When a 2D sheet of Nb2PtS6 (space group C2/m, #12) (1-layer-thick film) is calculated with rev-vdW-DF2, the cleaving energy is 0.4 J/m².